DFT results

formula, symmetry, system, method, remark, formation energy from the elements [eV per atom], lab value
Cs4PdPtC4, P-3m1, 2/2 superlattice, PET-MAD-S 1.6 (machine-learned potential), -, -0.15, -
NiRuSi4, P4/mmm, 1/1 superlattice, DFT (r2SCAN), doubtful: it includes the strain energy of another functional's geometry, -0.34, -
Ga2AlInO6, Cm, 1/1 superlattice, DFT (PBE), doubtful: it includes the strain energy of another functional's geometry, -1.98, -
GeSi2, I41/amd, -, DFT (PBE), -, 0.03, -
CoNiSi2Ge2, P4/mmm, 2/2 superlattice, DFT (PBE), -, -0.29, -
InSe, -, 2D form, PET-OMat-S+D3(BJ) (machine-learned potential), -, -0.42, -
HfTiSe2S2, P3m1, -, PBE+D3(BJ), -, -1.37, -
In3GaTe2SeS, P3m1, 2 + 2 superlattice, MACE-MPA-0+D3(BJ) (machine-learned potential), -, -0.38, -
TmFe2SiGe, I4mm, 1/1 superlattice, DFT (PBE), -, -0.49, -
Ga3SbPAs, Pm, 2 + 2 superlattice, DFT (PBEsol), -, -0.24, -
CoNiGeSi, Pm, 1 + 1 superlattice, DFT (PBEsol), doubtful: it includes the strain energy of another functional's geometry, -0.46, -
tetragonal WSi2, I4/mmm, -, DFT-LDA, -, -0.44, formation enthalpy = -91.8 kJ/mol